transition-state theory with Eckart tunneling on ωB97M-V//ωB97X-D3(BJ) gives the gas-phase reaction MoH2Cp2 + Si(OH)(OSiH3)3 → MoHCp2(OH) + SiH(OSiH3)3 (second reactant: a molecular model of a lone silanol; surface modeled: silica) (remark: not checked against measurements) a log10 of the per-collision reaction probability at 100 °C in the high-pressure limit of -33.7, a log10 of the per-collision reaction probability at 200 °C in the high-pressure limit of -28.2, a log10 of the per-collision reaction probability at 300 °C in the high-pressure limit of -24.7 and a log10 of the per-collision reaction probability at 400 °C in the high-pressure limit of -22.2.
transition-state theory on r2SCAN+rVV10 predicts that the reaction Mo(CO)6 → Mo(CO)5* + CO* at a full inhibitor layer of thiophene (bound by thiophene → C4H4S*; 2.7 per nm²), less one molecule per cell, on clean W(110) (1.48 nm² cell, gas at 10 Pa) (remark: not checked against measurements; an upper limit; with estimated vibrations) has a log10 of the reactive sticking probability at 250 °C of 0.0.